Computed values

r²SCAN + T-matrix and Boltzmann transport gives $\mathrm{P_{i}}$ in AlN (defects of charge +5 at 1×10²⁰ cm⁻³, no scattering by free electrons or holes, mean over crystal directions) (remark: this method missed its lab check on dopants that give free carriers; the defect's scattering is probably a little low; its structure depends on the supercell's size) a lattice thermal conductivity at room temperature with defect scattering from force-constant changes only (defect mass neglected) of 135 W/mK.